Calculated properties

crystal & symmetry & system & measured & method & calculated band gap [eV] \\
\hline
trigonal Se & P3$_{1}$21 & +3% (0001) biaxial strain & unstrained Se (P3121): band gap 1.8 eV (0 K) & HLE16 & 1.43 \\
La$_{3}$S$_{3}$Se$_{2}$TeTl$_{3}$ & Cm & - & - & r2SCAN meta-GGA & 2.02 \\
anti-CdI2-type OTi$_{2}$ & - & uniaxial [1$\bar{1}$00] strain of +2% & - & HSE06 hybrid DFT & 0.00 \\
Cu$_{2}$GeMgSe$_{4}$ & I$\bar{4}$2m & keeping the Cu$_{2}$CdGeSe$_{4}$ lattice & - & B3PW91 & 1.44 \\